Calculated properties

According to DFT (r2SCAN), Br at the S position (Br(S)) (site 3 of 3) in PbAg2GeS4 [#40] (12.5% Br doping) has a mean distance from the doped site to its 3 nearest neighbours of 2.943 Å and a change in volume per atom of 5.783 %.